compound; symmetry; functional; mean atomic volume [Å^3/atom]
LiSi2As3; Imm2; PET-MAD-S 1.6 (machine-learned potential); 22